Calculated properties

Formula, Symmetry, Case, experimental value, Theory, Result
cubic Ag3Sn, Pm-3m, "Au_Ag, site fraction 1/24", -, r2SCAN, ΔE_sub -0.2 eV
GaP, -, -, band gap = 2.26 eV (approximate), r2SCAN, calculated widest band gap in the vicinity of the Fermi level 1.841 eV; calculated occupied-unoccupied gap 1.841 eV
monoclinic Ni3Ag7Cu2Sn4, Pm, "Pt_Cu (next to 4 Ag, 4 Ni and 4 Sn), site fraction 1/4", -, PBEsol, density of states N(E) averaged over approximately EF ± 0.4 eV 0.435 states/eV per atom
trigonal GaAl2N2P, P3m1, "(11-20) facet, 10.0 Å thin film", -, r2SCAN, γ_surf 0.7 J/m^2